DFT results

- Hf$_3$VCo$_4$ in P4/mmm: MACE-MPA-0 (machine-learned potential) bulk modulus 154 GPa
- TaRh$_2$ in Immm, on the lattice of TaPd2: r²SCAN bulk modulus 219 GPa
- Pd3Zn in Cmmm, on the lattice of Pd3Au: CHGNet 0.3.0 (machine-learned potential) bulk modulus 108 GPa
- PtAu$_4$Ag$_4$ in I4/mmm: PET-MAD-S 1.6 (machine-learned potential) bulk modulus 118 GPa